- monoclinic EuHfP2O8 in #12: r2SCAN electron effective mass m* 1.40 m_0
- hexagonal CsIF2 in #194: r2SCAN formation energy per atom -2.01 eV per atom